{"compound": "VSe2", "space_group": "P-3m1", "system": "on the lattice of SnSe2", "method": "DFT (LDA)", "magnetization M [μ_B/atom]": 0.4}
{"compound": "Mn2Ge2Se3Te", "space_group": "Pm, no. 6", "system": "uniaxially strained by -0.8% along [100]", "method": "rev-vdW-DF2", "magnetization M [μ_B/atom]": 1.2}
{"compound": "AuNi2", "space_group": "I4/mmm, no. 139", "method": "DFT (r2SCAN)", "magnetization M [μ_B/atom]": 0.4}
{"compound": "TiCr4C5", "space_group": "R-3m", "method": "MS2", "magnetization M [μ_B/atom]": 0.7}